Simulation summary

When barium lead zirconium oxide (BaPbZr2O6) in No. 25 is calculated with r2SCAN, the volume is 14.8 Å³/atom.
We ran PBE+D3(BJ) on MoWS2Se2 in No. 8 and found that its hole mass (harmonic mean over directions) is 0.817 m_e.
When an atomically thin sheet of CrTa3Te4Se4 is calculated with r2SCAN (remark: not the ground state), the net magnetic moment is 0.20 μB/atom.
We ran PET-OMAD-S (machine-learned potential) on the ordered Mg0.25Zn0.75O (11-20) surface in No. 166 (7.6-Å-thick slab) and found that its surface energy is 1.75 J/m2.
When molybdenum diboride in No. 194 is calculated with PBEsol, the lowest optical phonon at the zone centre (negative if imaginary) is 203.2 cm⁻¹.
When ordered GeS0.5Se0.5 in No. 11 is calculated with rVV10, the lowest optical phonon at the zone centre (negative if imaginary) is 32.91 cm⁻¹.
We ran PBE on the N_O defect (site 3 of 3) in tantala in No. 65 (5% N substitution) and found that its net spin moment of the cell is 1.001 μB.
When a neutral Ru-on-Th antisite in ThRu2Ge2 in I4/mmm (25-atom cell) is calculated with r2SCAN, the mean outward shift of the defect site's first shell of neighbours is 0.010 Å and the largest shift of a host atom is 0.167 Å.